Computed values

HSE06 hybrid DFT run on X2-Er2SiO5 (10-1) (C2/c), O termination above O and Er, from the bulk band edges (remark: 4f levels left out) finished: ionisation energy = 8.3 eV
HSE06 hybrid DFT run on Ba3Ti2S7 (110) (I4/mmm), half a plane of S termination above Ba3Ti2S3, from the bulk band edges finished: ionisation energy = 5.9 eV
r2SCAN meta-GGA run on CaZnO2 (110) (Pna21), ZnO termination above ZnO, from the bulk band edges finished: ionisation energy = 6.8 eV
HSE06 hybrid DFT run on weberite Na2NiCrF7 (010), half a plane of NaNiF termination above 2 F, from the bulk band edges finished: ionisation energy = 7.7 eV
HSE06 hybrid DFT run on Sc6IrO12 (R-3), (11-20) surface, ending in Sc over O, from the bulk band edges finished: ionisation energy = 5.6 eV
r2SCAN meta-GGA run on Ca2HfSnN4 (10-1) (P2/m), CaHfN2 termination above N, from the bulk band edges finished: ionisation energy = 3.7 eV
HSE06 hybrid DFT run on Ba2ZnS3 (101) (Pnma), half a plane of Zn termination above 2 S, from the bulk band edges finished: ionisation energy = 5.8 eV
HSE06 hybrid DFT run on MoSb2O6 (100) (P-1), Sb termination above O and O, from the bulk band edges finished: ionisation energy = 6.3 eV
HSE06 hybrid DFT run on MgHg2Te3 (Cc), (010) surface, ending in Hg2Te2 over MgHgTe2, from the bulk band edges finished: ionisation energy = 5.7 eV
r2SCAN meta-GGA run on Cu4TiTe4 (001) (I-42m), Cu termination above 2 Te, from the bulk band edges finished: ionisation energy = 4.3 eV
r2SCAN meta-GGA run on Y3SbO7 (001) (Cmcm), 2 O termination above YSb, from the bulk band edges finished: ionisation energy = 5.9 eV
r2SCAN meta-GGA run on La2SnO5 (001) (Pnma), O termination above O and Sn, from the bulk band edges finished: ionisation energy = 5.9 eV